First-principles data

pristine Ru(0001), reaction HCOOH → O2CH* + H* (by O-H scission), cell footprint 1.01 nm², gas pressure set to 10 Pa; transition-state theory on optB88-vdW//r2SCAN+rVV10 (remark: r2SCAN+rVV10 missed its lab check on sticking probabilities; with estimated vibrations); Arrhenius activation energy of the reaction from the adsorbed state (250 °C): 0.18 eV; log10 of the rate constant of the reaction from the adsorbed state in s⁻¹ (250 °C): 11.7; log10 of the reverse rate constant in s⁻¹ (250 °C): 2.0; log10 of the reaction probability per collision (250 °C): 0.0